Calculated properties

According to r2SCAN meta-GGA, tantalum incorporated on the carbon sublattice in 4H-SiC (4H, C k site, +1 charge state, off-center Ta) has a Ta–Si distance (4th nearest Si among the neighbors of Ta and of its original site) of 2.66 Å and a k_stretch(Ta–Si) for the 4th closest Si to Ta among those adjacent to it or to its initial site of 5.8 eV/Å².